First-principles data

compound & case & method & remark & quadrupole coupling C_Q of ⁷¹Ga [MHz] & field-gradient asymmetry η \\
\hline
a-InGaZnO4 (low density, 4.75 g/cc) & Ga atom (bonded to 4 O; 3.76 Å from the defect) at an O vacancy (charge +2; the missing O was bonded to 2 In and 1 Ga; nearest metals Ga at 2.0 Å, In at 2.4 Å, Zn at 2.8 Å, Ga at 2.8 Å and In at 2.8 Å) & DFT (r2SCAN) & such values missed their lab check; a learned potential made the glass; includes a lasting rearrangement of the glass & 19.6 & 0.31 \\